Calculated properties

Zr2CuSi in P21/m was studied in r2SCAN meta-GGA, where its (Vxx − Vyy)/Vzz at the Cu site equals 0.67 and its (Vxx − Vyy)/Vzz at the Si site equals 0.47. YFe2Si2B in P4/mmm was studied in r2SCAN with spin–orbit coupling, where its orbital moment μL of Y for spins parallel to the c axis equals 0.004 μB, its orbital moment μL of Fe for spins parallel to the c axis equals 0.029 μB, its orbital moment μL of Si for spins parallel to the c axis equals -0.002 μB, its orbital magnetic moment of yttrium with spins along the a axis equals 0.009 μB and its orbital magnetic moment of iron with spins along the a axis equals 0.046 μB. Sr3Mn2WO9 in C2/c was studied in r2SCAN+U, where its theoretical band gap Eg of the nonmetallic spin channel equals 2.99 eV. Within HSE06 with spin–orbit coupling, conduction-band electrons in magnesium sulfide in R3m is found to have a Seebeck coefficient (1e+18 cm⁻³ doping, 600 K) of -410 uV/K and a Seebeck coefficient (1e+19 cm⁻³ doping, 600 K) of -217 uV/K. Bi2Te3/MoSi2N4 bilayer was studied in r2SCAN+rVV10, where its interface dipole equals 0.137 eV. Within r2SCAN with spin–orbit coupling, holes in Ag4CdGe2S7 in Cc (remark: The undoped crystal's own electrons and holes change the coefficient by 10 μV/K or more up to 10¹⁸ per cm³ at 900 K, and the second set's often at heavier doping and lower temperature too. Those values hang on the gap, and on giving electrons and holes the same relaxation time. r2SCAN usually makes a gap too narrow. HSE06 gives these bands a gap of 1.85 eV) is found to have a Seebeck coefficient (1e+21 cm⁻³ doping, 300 K) of 56 uV/K. Within r2SCAN with spin–orbit coupling, SrSn3Se4 in Pm (remark: The undoped crystal's own electrons and holes change the coefficient by 10 μV/K or more up to 10¹⁸ per cm³ at 900 K, and the second set's often at heavier doping and lower temperature too. Those values hang on the gap, and on giving electrons and holes the same relaxation time. r2SCAN usually makes a gap too narrow. HSE06 gives these bands a gap of 0.83 eV) is found to have an intrinsic thermopower along the third most conductive direction at 300 K of -1082 uV/K. Ti4Mn3Fe in P4/mmm was studied in r2SCAN meta-GGA, where its bulk-to-shear modulus ratio equals 1.57. Iridium-193 Mössbauer spectra of ZnNi2IrO6 in R3 was studied in r2SCAN meta-GGA, where its ΔEQ(Ir) equals 1.12 mm/s, its Vzz(Ir) equals 7.26 ×10²¹ V/m² and its (Vxx − Vyy)/Vzz at the Ir site equals 0.00. P-type carriers in Bi4In2S9 in P-3c1 was studied in r2SCAN with spin–orbit coupling (remark: The undoped crystal's own electrons and holes change the coefficient by 10 μV/K or more up to 10¹⁸ per cm³ at 600 K and up to 10¹⁹ at 900 K, and the second set's often at heavier doping and lower temperature too. Those values hang on the gap, and on giving electrons and holes the same relaxation time. r2SCAN usually makes a gap too narrow. HSE06 gives these bands a gap of 0.86 eV), where its maximum S²σ/τ at 600 K equals 8.3 ×10¹⁰ W/(m K² s) and its maximum S²σ/τ at 900 K equals 12 ×10¹⁰ W/(m K² s). Within r2SCAN with spin–orbit coupling, Ti2MnIr2AgGa2 in P-4m2 is found to have a magnetocrystalline anisotropy K of -0.42 MJ/m³ and a magnetic anisotropy energy (MAE) of -0.31 meV per magnetic atom. Cd3SeS2 in Fdd2 was studied in r2SCAN+rVV10 and r2SCAN, where its h⁺ polaron eff. mass equals 1.1 mₑ.